When a free-standing (110) film of 16 cation layers cut from rock salt (Fm-3m) AlN (bare) is calculated with r2SCAN+rVV10 (remark: not checked against measurements; the k-mesh can miss a band edge), the energy from the valence band maximum to the vacuum level (average of both surfaces) is 4.75 eV, the E$_{ea}$ averaged over the two sides is 3.15 eV and the computed band-gap energy (counting any surface states) is 1.61 eV.

When a surface N atom (bonded to 3 Si; 3.2 Å below the surface's top heavy atom) of a-Si$_{3}$N$_{4}$ with 4.3 NH$_{2}$ sites and 4.3 NH sites per nm² of surface is calculated with PBEsol ΔSCF on r2SCAN+rVV10 geometries (remark: its lab check passed, but had no case like this; one small patch, and a learned potential made the glass; the surface is metastable, as it has a lower form), the vacuum-referenced N 1s core-level binding energy calibrated against one experimental peak is 400.62 eV.

When the reaction AlCH3(g) + H* → AlH(CH3)* (insertion in a surface bond) at a surface Si atom on H-covered 4H-SiC(0001) (0.98 nm² cell) is calculated with r2SCAN+rVV10, the Bader net atomic charge on the reacting Si atom, transition state is 2.67 e, the Bader net atomic charge on the reacting H atom, transition state is -0.88 e and the Bader net atomic charge on the reacting Al atom, transition state is 1.15 e.

When the reaction O-H* + MoO2Cl2 → O-MoO2Cl* + HCl at a full inhibitor layer of ethanol (bound by EtOH + OH* → C2H5O* + H2O; 5.9 per nm²) on amorphous HfO$_{2}$ with 6.7 OH/nm² (1.19 nm² supercell, gas pressure 10 Pa) is calculated with transition-state theory on rev-vdW-DF2//r2SCAN+rVV10 (remark: not checked against measurements; a surface atom is drawn up, over an unknown barrier; from a constrained structure, not a true saddle; one patch of a glass that a learned potential made; the separated products may be too high; the true top may be higher; with estimated vibrations), the log10 of the net rate per site in s⁻¹ at 250 °C, ignoring competing reactions is -7.2, the log10 of the net rate per site in s⁻¹ at 400 °C, ignoring competing reactions is -5.8 and the log10 of the net rate per site in s⁻¹ at 550 °C, ignoring competing reactions is -4.8.

When gaseous HfF (name: hafnium monofluoride) is calculated with ωB97M-V//ωB97X-D3(BJ) (remark: spin-contaminated), the energy change of the cation on relaxation from the neutral geometry is -0.10 eV.

We ran LAK on B2 ScRu (space group Pm-3m) (remark: not checked against measurements) and found that its G/A (ballistic) across (001) is 1.00 ×10¹⁵ S/m², its G/A (ballistic) across (110) is 1.14 ×10¹⁵ S/m², its G/A (ballistic) across (111) is 1.19 ×10¹⁵ S/m² and its orientation-averaged ballistic conductance per unit area is 1.12 ×10¹⁵ S/m².

When the gas-phase protolysis CoCp(CO)2 + HCOOH → Co(HCOO)(CO)2 + CpH is calculated with ωB97X-D3(BJ), the Co-O bond length in the first product (bond formed by the reaction) is 2.02 Å, the first-product Mayer bond order for the newly created Co–O bond is 0.80, the first product's Hirshfeld charge on cobalt is 0.21 e, the H-C bond length in the second product (bond formed by the reaction) is 1.11 Å and the H–C Mayer bond order in the second product (new bond) is 0.92.

We ran RPBE ΔSCF on r2SCAN+rVV10 geometries on a Ru atom (in C5H5Ru; bonded to 5 C, and to O and 3 Ir of the surface) of the adsorbed product of the step RuCp2 → Ru(C5H5)* + C5H5* on (2×2) phase of fcc-site O on Ir(111) at 1/4 ML coverage (surface coverage 0.98 nm⁻²) (remark: not checked against measurements; the product may have lower forms; less sure for a transition metal in a compound) and found that its core-level Ru 3d5/2 binding-energy shift (relative to Ru bonded to 10 C in gaseous RuCp2, after adding the adsorbate-free surface's work function) is -0.28 eV.